TaNb3Ga2 (Cmmm) by r²SCAN -> shear modulus G 53.3 GPa, Young's modulus 145 GPa, Poisson's ratio 0.36, density 9.81 g cm⁻³, bulk modulus of elasticity 173 GPa, elastic anisotropy (universal index) 6.1
CaLa9Sn2 (#123) by r²SCAN -> shear modulus G 17.8 GPa, Young's modulus 44.9 GPa, Poisson's ratio 0.26, density 6.14 g cm⁻³, bulk modulus of elasticity 31.4 GPa, elastic anisotropy (universal index) 0.52
CuInGa4Te8 (#111) by r2SCAN+rVV10 -> shear modulus G 20.8 GPa, Young's modulus 52.7 GPa, Poisson's ratio 0.27, density 5.74 g cm⁻³, bulk modulus of elasticity 37.5 GPa, elastic anisotropy (universal index) 0.92
Pt7Cu (#225) by r²SCAN -> shear modulus G 76.3 GPa, Young's modulus 209 GPa, Poisson's ratio 0.37, density 20 g cm⁻³, bulk modulus of elasticity 261 GPa, elastic anisotropy (universal index) 0.22 [observed: density 19.958 g/cm³ (kitagohaite, Ca7Ge type, calculated from X-ray cell)]
Ba2SrAl2Ge2 (#71) by r²SCAN -> shear modulus G 23.7 GPa, Young's modulus 58.3 GPa, Poisson's ratio 0.23, density 4.33 g cm⁻³, bulk modulus of elasticity 35.7 GPa, elastic anisotropy (universal index) 0.57
NbPt12Zn3 (#123) by r²SCAN -> shear modulus G 87.1 GPa, Young's modulus 233 GPa, Poisson's ratio 0.34, density 18.2 g cm⁻³, bulk modulus of elasticity 242 GPa, elastic anisotropy (universal index) 0.40
ZnBeS2 (#31) by r²SCAN -> shear modulus G 49.2 GPa, Young's modulus 124 GPa, Poisson's ratio 0.26, density 3.41 g cm⁻³, bulk modulus of elasticity 86.3 GPa, elastic anisotropy (universal index) 0.58
ordered Sr0.5Ca1.5Pt (#26) by r²SCAN -> shear modulus G 18.2 GPa, Young's modulus 48.3 GPa, Poisson's ratio 0.33, density 6.10 g cm⁻³, bulk modulus of elasticity 47.3 GPa, elastic anisotropy (universal index) 0.47
Ca2Pt3Cu (R-3m) by r²SCAN -> shear modulus G 56.1 GPa, Young's modulus 147 GPa, Poisson's ratio 0.31, density 11.2 g cm⁻³, bulk modulus of elasticity 129 GPa, elastic anisotropy (universal index) 0.41
CuNiMnS4 (#74) by r²SCAN -> shear modulus G 40.8 GPa, Young's modulus 107 GPa, Poisson's ratio 0.31, density 4.49 g cm⁻³, bulk modulus of elasticity 95.7 GPa, elastic anisotropy (universal index) 0.34
In2Cr3F8 (P-1) by r2SCAN+U+rVV10 -> shear modulus G 9.4 GPa, Young's modulus 23.7 GPa, Poisson's ratio 0.26, density 4.08 g cm⁻³, bulk modulus of elasticity 15.3 GPa, elastic anisotropy (universal index) 2.3
Cu2Mg11O13 (#12) by r²SCAN -> shear modulus G 116 GPa, Young's modulus 282 GPa, Poisson's ratio 0.21, density 4.11 g cm⁻³, bulk modulus of elasticity 158 GPa, elastic anisotropy (universal index) 0.34